When tetragonal Li5Sc4WIr4CuSn5 (I-4) is calculated with r2SCANh, the magnetic moment per atom is 0.0 μB per atom.